Q: What does r²SCAN give for the N-terminated rock-salt TaN(111) / bcc W(110) junction (bottom-to-top order, 5:6 surface-cell match, maximum strain 1%, 19° twist between close-packed rows of successive crystals) (remark: this method missed its lab check; an idealized interface)?
A: The work of adhesion (between the lower TaN and the upper W) is 2.53 J/m².

Task: estimate the RPBE result for the N-terminated rock-salt TiN(111) / C54 TiSi2(001) junction (order: bottom to top, matched surface cells: 7:3, maximum strain: 2.3%, rotation of close-packed rows from the preceding crystal's: 18°, axis convention: a < b < c) (remark: the same calculation in r2SCAN missed its lab check; an idealized interface; a lower structure may exist).
Answer: work of adhesion (between the lower TiN and the upper TiSi2) 2.05 J/m²

Task: estimate the GGA-PBEsol result for the fcc Cu(111) / CsCl-type NiAl(110) junction (listed from the bottom up, matched at 20:9 surface cells, strained by up to 2%, each crystal's close-packed rows turned from the last one's by 14°) (remark: the same calculation in r2SCAN missed its lab check; an idealized interface).
Answer: work of adhesion (between the lower Cu and the upper NiAl) 2.93 J/m²

Task: estimate the r²SCAN result for the MoSi2–TiN–MoSi2 sandwich (electrodes: C11b (110), interlayer: Ti-terminated NaCl-structure (111), 7 atomic planes) (stack listed bottom to top, 3:7:3 surface unit cells, maximum strain 0.8%, twist between close-packed rows of successive crystals 19° then 19°) (remark: this method missed its lab check; an idealized interface).
Answer: work of adhesion (between the TiN and the upper MoSi2) 4.37 J/m²

Task: estimate the GGA-PBEsol result for the bcc W(110) / δ-Ni2Si(010) junction (bottom-to-top order, 9:2 surface-cell match, maximum strain 2.1%, 6° twist between close-packed rows of successive crystals) (remark: the same calculation in r2SCAN missed its lab check; an idealized interface).
Answer: work of adhesion (between the lower W and the upper Ni2Si) 4.68 J/m²

Task: estimate the RPBE result for the W-terminated WC-type WC(0001) / hcp Ru(0001) junction (bottom-to-top order, 13:16 surface-cell match, maximum strain 1.5%, 14° twist between close-packed rows of successive crystals) (remark: the same calculation in r2SCAN missed its lab check; an idealized interface).
Answer: work of adhesion (between the lower WC and the upper Ru) 4.37 J/m²

Q: What does r²SCAN give for an hcp Re(0001) interlayer of 4 atomic planes between fcc Rh(111) leads (layer sequence from the bottom, maximum strain of 1.7%, close-packed rows unrotated, leads aligned with each other) (remark: this method missed its lab check; an idealized interface; it has moments that may be an artifact; a lower structure may exist)?
A: The work of adhesion (between the Re and the upper Rh) is 5.64 J/m².

Task: estimate the RPBE result for the bcc Mo(001) / fcc Ir(001) junction (listed from the bottom up, matched at 10:13 surface cells, strained by up to 0.8%, each crystal's close-packed rows turned from the last one's by 15°) (remark: the same calculation in r2SCAN missed its lab check; an idealized interface).
Answer: work of adhesion (between the lower Mo and the upper Ir) 4.35 J/m²

Task: estimate the r²SCAN+rVV10 result for the coincidence interface of Al-terminated θ-CuAl2(001) with TiN(001) (1:4 surface unit cells, twist angle 0°, in-plane strain in TiN of 0.3% and 0.3%) (remark: the same calculation in r2SCAN missed its lab check; an idealized interface).
Answer: work of adhesion 2.11 J/m² and work of separation (each face keeping its interfacial atoms) 2.11 J/m²

Task: estimate the GGA-PBEsol result for the structure with 7 atomic layers of bcc molybdenum (110) sandwiched between fcc copper (111) leads (layers given from bottom to top, coincidence supercell of 10:8:10 surface cells, strain ≤ 1.1%, close-packed directions rotated by 6° then 6° from one crystal to the next, both leads in the same orientation) (remark: the same calculation in r2SCAN missed its lab check; an idealized interface).
Answer: work of adhesion (between the Mo and the upper Cu) 3.83 J/m²

Q: What does RPBE give for the interface between N-terminated rocksalt TiN(111) and fcc Cu(111) (bottom-to-top order, 9:13 surface-cell match, maximum strain 0.8%, 14° twist between close-packed rows of successive crystals) (remark: the same calculation in r2SCAN missed its lab check; an idealized interface)?
A: The work of adhesion (between the lower TiN and the upper Cu) is 0.97 J/m².

Q: What does RPBE give for the all-(111) fcc Cu/rock-salt TaN/fcc Cu junction with 11 atomic planes of Ta-terminated TaN (layers given from bottom to top, coincidence supercell of 13:9:13 surface cells, strain ≤ 1.5%, close-packed directions rotated by 14° then 14° from one crystal to the next, both leads in the same orientation) (remark: the same calculation in r2SCAN missed its lab check; an idealized interface; a lower structure may exist)?
A: The work of adhesion (between the TaN and the upper Cu) is 3.31 J/m².

Task: estimate the RPBE result for the bcc Mo(110) / 4 atomic planes of fcc Al(111) / bcc Mo(110) junction (bottom-up, ≤ 2.8% lattice strain, aligned close-packed directions) (remark: the same calculation in r2SCAN missed its lab check; an idealized interface; a layer is distorted or partly rebuilt).
Answer: work of adhesion (between the Al and the upper Mo) 3.39 J/m²

Q: What does r²SCAN give for the hcp Ru(0001) / 7 atomic planes of Ta-terminated rock-salt TaN(111) / 3 atomic planes of hcp Ru(0001) / fcc Cu(111) junction (listed from the bottom up, matched at 12:9:12:13 surface cells, strained by up to 1.4%, each crystal's close-packed rows turned from the last one's by 30° then 30° then 16°) (remark: this method missed its lab check; an idealized interface; a lower structure may exist)?
A: The work of adhesion (between the lower Ru and the TaN) is 5.86 J/m², the work of adhesion (between the TaN and the Ru) is 5.74 J/m² and the work of adhesion (between the Ru and the upper Cu) is 3.39 J/m².

Q: What does GGA-PBEsol give for the fcc Cu(111) / fcc Ir(111) interface (listed from the bottom up, coherent, strained by up to 3.8%, close-packed rows parallel) (remark: the same calculation in r2SCAN missed its lab check; an idealized interface)?
A: The work of adhesion (between the lower Cu and the upper Ir) is 4.00 J/m².

Q: What does GGA-PBEsol give for the junction of (001)-oriented rock-salt TiN with (111)-oriented face-centered cubic rhodium (bottom-to-top order, 11:16 surface-cell match, maximum strain 1.2%, 4° twist between close-packed rows of successive crystals) (remark: the same calculation in r2SCAN missed its lab check; an idealized interface)?
A: The work of adhesion (between the lower TiN and the upper Rh) is 2.20 J/m².

Task: estimate the r²SCAN result for the junction of face-centered cubic rhodium (111) with NiAl(110) in the CsCl structure (bottom-up layer order, 13:7 surface-cell ratio, up to 0.8% applied strain, close-packed rows parallel) (remark: this method missed its lab check; an idealized interface; it has moments that may be an artifact).
Answer: work of adhesion (between the lower Rh and the upper NiAl) 4.13 J/m²

Task: estimate the RPBE result for the fcc Cu(111) / 4 atomic planes of hcp Ti(0001) / hcp Ru(0001) junction (listed from the bottom up, matched at 19:13:16 surface cells, strained by up to 2.4%, each crystal's close-packed rows turned from the last one's by 10° then 14°) (remark: the same calculation in r2SCAN missed its lab check; an idealized interface).
Answer: work of adhesion (between the lower Cu and the Ti) 2.73 J/m² and work of adhesion (between the Ti and the upper Ru) 4.38 J/m²

Q: What does r²SCAN give for the hcp Ru(0001) / Hf-terminated CuAl2-type Hf2Si(110) junction (listed from the bottom up, matched at 4:1 surface cells, strained by up to 2.3%, each crystal's close-packed rows turned from the last one's by 27°) (remark: this method missed its lab check; an idealized interface; it has moments that may be an artifact)?
A: The work of adhesion (between the lower Ru and the upper Hf2Si) is 4.44 J/m².

Task: estimate the r²SCAN result for the C40 VSi2(0001) / 4 atomic planes of hcp Ru(0001) / C40 VSi2(0001) junction (layers bottom-up, 1:3:1 surface cells, max. strain 2.2%, close-packed directions parallel) (remark: this method missed its lab check; an idealized interface).
Answer: work of adhesion (between the Ru and the upper VSi2) 4.81 J/m²

Q: What does RPA give for Mo(110) under a methylated silica monolayer that faces it with 2 methyl groups and 2 hydroxyl groups per Si8O12 cell (a model of a low-k dielectric) (remark: not checked against measurements; an idealized interface; sensitive to the k-points)?
A: The work of adhesion is 0.126 J/m².

Task: estimate the GGA-PBEsol result for the hcp Ru(0001) / 3 atomic planes of N-terminated rock-salt TiN(111) / CsCl-type RuAl(110) junction (stack listed bottom to top, 12:10:6 surface unit cells, maximum strain 3.8%, twist between close-packed rows of successive crystals 27° then 21°) (remark: the same calculation in r2SCAN missed its lab check; an idealized interface).
Answer: work of adhesion (between the lower Ru and the TiN) 4.23 J/m² and work of adhesion (between the TiN and the upper RuAl) 3.74 J/m²

Q: What does GGA-PBEsol give for the WSi2–TaN–WSi2 sandwich (electrodes: C11b (110), interlayer: Ta-terminated NaCl-structure (111), 7 atomic planes) (stack listed bottom to top, 3:7:3 surface unit cells, maximum strain 3.4%, twist between close-packed rows of successive crystals 19° then 19°) (remark: the same calculation in r2SCAN missed its lab check; an idealized interface; a lower structure may exist)?
A: The work of adhesion (between the TaN and the upper WSi2) is 5.11 J/m².

Task: estimate the RPBE result for the coincidence interface of Si-terminated CoSi2(111) with Si-terminated 3C-SiC(111) (9:13 surface unit cells, twist angle 13.9°, in-plane strain in SiC of 1.5% and 1.5%) (remark: the same calculation in r2SCAN missed its lab check; an idealized interface; its electronic or magnetic state is unsure).
Answer: work of adhesion 2.56 J/m²